ZrTaV4 (Pmma) / PBEsol / lattice constant a 5.019 Å / unit-cell parameter b 5.069 Å / lattice parameter c 7.195 Å / ρ 8.634 g cm⁻³ / average distance from each atom to its closest neighbor 2.622 Å
ZnCd2SSe2 (Cmc21), -2.4% uniaxial strain along [100] / HSE06 / maximum distance from Se to its first-shell neighbors 2.654 Å / average strain perpendicular to the loading direction 0.787 %